First-principles data

Q: What does r²SCAN give for an As vacancy near the pseudomorphic Al0.25Ga0.75As/GaAs(001) interface (6.4 Å from the interface 1 plane, in GaAs, coordinated to 4 Ga) (remark: one site in one model; the defect moves or rebonds away from this site; not converged with the cell's size; the same calculation in HSE06 missed its lab check)?
A: The effective correlation energy U for defect charge q = -1 is 0.33 eV and the effective correlation energy U for defect charge q = -2 is -0.24 eV.

Task: estimate the HSE06 result for V_Ga near the Al2SiO5/(0001)-oriented GaN interface (GaN side of interface 2, the N-face (000-1) of GaN facing Al2SiO5, 1.5 Å in, 4 N neighbours) (remark: one site in one model; the defect moves or rebonds away from this site; includes a wider rearrangement of the stack; not converged with the cell's size; this method missed its lab check).
Answer: effective correlation energy U for defect charge q = +3 0.82 eV and effective correlation energy U for defect charge q = +2 0.47 eV

Q: What does HSE06 give for an H interstitial near where Al2O3 meets the (0001) face of Al0.25Ga0.75N (depth 4.6 Å in amorphous Al2O3 from interface 2 (N-polar (000-1) Al0.25Ga0.75N/a-Al2O3), q = +1: bonded to 1 O, q = -1: bonded to 2 Al) (remark: one site in one model; its depth differs with its charge; this method missed its lab check)?
A: The effective correlation energy U for defect charge q = 0 is -3.49 eV.

Q: What does HISS give for Ga interstitial near the amorphous Al2O3/amorphous InGaZn4O7 interface (interface 1, 0.2 Å into a-Al2O3, charge +3: bonded to 4 O, charge +1: bonded to 3 O + 2 Zn) (remark: one site in one model; includes a wider rearrangement of the stack; the defect moves or rebonds away from this site; not converged with the cell's size; its depth differs with its charge; the same calculation in HSE06 missed its lab check)?
A: The effective correlation energy U for defect charge q = +2 is -1.35 eV.

Task: estimate the TASK result for the Al2O3/4H-SiC(0001) interface with one nearby C atom replaced by Si (C-face (000-1) 4H-SiC/Al2O3 interface 2, 0.5 Å into the 4H-SiC, 1O+3Si coordination) (remark: one site in one model; not converged with the cell's size; the same calculation in HSE06 missed its lab check).
Answer: effective correlation energy U for defect charge q = +1 0.41 eV

Task: estimate the TASK result for an O vacancy near the interface of amorphous ZrO2 on amorphous Al2O3 (2.0 Å into the amorphous ZrO2 from interface 1, at a site bonded to 3 Zr) (remark: one site in one model; not converged with the cell's size; the same calculation in HSE06 missed its lab check).
Answer: effective correlation energy U for defect charge q = -1 0.61 eV

Q: What does HISS give for N_O near the SiO2/GaN polar-face interfaces (interface 1, GaN (0001) (Ga face)/amorphous SiO2, d = 1.3 Å into the SiO2, site bonded to 1 Ga + 1 Si atoms) (remark: one site in one model; includes a wider rearrangement of the stack; the same calculation in HSE06 missed its lab check)?
A: The effective correlation energy U for defect charge q = +1 is 0.58 eV.

Q: What does TASK give for O interstitial near the amorphous HfO2/amorphous Al2O3 interface (site in a-Al2O3 at 5.1 Å from interface no. 2, bound to 2 O in the +2 state and to 3 Al in the -2 state) (remark: one site in one model; the defect moves or rebonds away from this site; its depth differs with its charge; the same calculation in HSE06 missed its lab check)?
A: The effective correlation energy U for defect charge q = +1 is -0.66 eV and the effective correlation energy U for defect charge q = 0 is 1.42 eV.